Within rMS-RPBEl, the point defect Hf_Ni^× (site 3 of 3) in Ni9Hf2Y (C2/m) (36-atom cell) is found to have a density of states within about 0.4 eV of the Fermi energy of 0.817 states/eV per atom.
Pb substituting for Pd in PdSe2 (Pa-3) (1 in 8) was studied in MS2, where its density of states within about 0.4 eV of the Fermi energy equals 0.542 states/eV per atom.
Within r2SCAN, the point defect V_Al^× (site 3 of 3) in Al4InZn3Sr2 (P-4m2) (30-atom cell) is found to have a density of states within about 0.4 eV of the Fermi energy of 0.352 states/eV per atom.
Within HSE06, Ag7AuCu (P312) is found to have a density of states within about 0.4 eV of the Fermi energy of 0.216 states/eV per atom, a highest Gamma-point phonon wavenumber of the calculated cell of 150.5 cm^-1 and an Au2Ag7–Cu2Ag7 mixing energy (P-31m endmembers as reference) of -8.246 meV atom⁻¹.
Within r2SCAN, the point defect V_Yb^× in Pt2YbB (P6_222) (36-atom cell) (remark: doubtful: the average over energy may be far from the value at the Fermi level itself, and can even change the other way) is found to have a density of states within about 0.4 eV of the Fermi energy of 3.401 states/eV per atom.
Within HSE12s, NiAl4 (I4/mmm) (remark: doubtful) is found to have a density of states within about 0.4 eV of the Fermi energy of 0.316 states/eV per atom.
A neutral Ir-on-Ge antisite (site 3 of 3) in Ir5Ge7 (I4mm) (36-atom cell) was studied in vdW-DF-cx, where its density of states within about 0.4 eV of the Fermi energy equals 0.393 states/eV per atom.
The point defect Lu_Nb (site 2 of 2) in niobium diselenide (P6_3/mmc) (1 in 12) was studied in r2SCAN+D3(BJ), where its density of states within about 0.4 eV of the Fermi energy equals 0.569 states/eV per atom.
Within HSE06, CrV3 (P4/mmm) is found to have a density of states within about 0.4 eV of the Fermi energy of 0.999 states/eV per atom.
P substituting for C (site 2 of 2) in HfTi7C2N2 (Pmm2) (1 in 8) was studied in HSE06, where its density of states within about 0.4 eV of the Fermi energy equals 0.390 states/eV per atom.
Within WC, nickel trialuminide (Pmmm) is found to have a density of states within about 0.4 eV of the Fermi energy of 0.396 states/eV per atom.
The point defect Al_Mn in Co2MnGe (Fm-3m) (25% Al) was studied in LDA+SOC, where its density of states within about 0.4 eV of the Fermi energy equals 0.528 states/eV per atom, its total magnetization of the cell equals 16.04 μB, its highest spin moment of any atom equals 2.934 μB and its magnitude of the largest atomic orbital magnetic moment equals 0.028 μB.
Within r2SCAN+SOC, Pb substituting for Ga (next to 3 Cu and 3 Ni) in Zr2Ni3CuGa2 (P3m1) (1 in 8) is found to have a density of states within about 0.4 eV of the Fermi energy of 0.521 states/eV per atom.
Within LDA, RuCs2Cl2Br4 (I4/mmm) is found to have a density of states within about 0.4 eV of the Fermi energy of 0.514 states/eV per atom, a spin polarisation of the electronic states near the Fermi level of -68.68 % and a highest spin moment of any atom of 1.380 μB.
Within PBEsol, YB (R-3m) is found to have a density of states within about 0.4 eV of the Fermi energy of 0.718 states/eV per atom.
BiPd9Hf2 (P4/mmm) was studied in optB86b-vdW, where its density of states within about 0.4 eV of the Fermi energy equals 0.328 states/eV per atom.